reaction H2* → 2 H* on Si-terminated ZrSi2(021) (axes c < a < b) by RPBE//rev-vdW-DF2 (remark: not checked against measurements) => reaction energy with each species adsorbed separately -0.93 eV
Al2O3, recoiling O atom, corundum structure, bonded to 4 Al, 190-atom cell at 0 K, kicked along [0.96 -1 0.04 0.74], 29° from pointing at a bonded neighbour, on a line that passes 0.8 Å from the O atom 2.6 Å ahead by r2SCAN molecular dynamics => largest single-atom E_kin excluding the struck atom, following a recoil of 11.9 eV 2.8 eV, largest single-atom E_kin excluding the struck atom, following a recoil of 17.2 eV 4.1 eV, largest single-atom E_kin excluding the struck atom, following a recoil of 20.6 eV 4.9 eV, largest single-atom E_kin excluding the struck atom, following a recoil of 24.8 eV 5.8 eV, largest single-atom E_kin excluding the struck atom, following a recoil of 29.7 eV 6.8 eV, largest single-atom E_kin excluding the struck atom, following a recoil of 35.7 eV 7.9 eV
polar orthorhombic (Pca21) HfO2 with Y on 6.25% of the cation sites and Nb on 6.25% of the cation sites, (001) film at +2% biaxial strain, one quasi-random Hf28Y2Nb2O64 cell by PBEsol (remark: not checked against measurements) => a-axis lattice parameter 5.341 Å, b-axis length 5.130 Å, unit-cell dimension along the c axis 4.996 Å
the reaction CH2CNHC* → CH2CNC* + H* on Ru(0001) by rev-vdW-DF2 (remark: not checked against measurements) => reaction energy with each species adsorbed separately 0.04 eV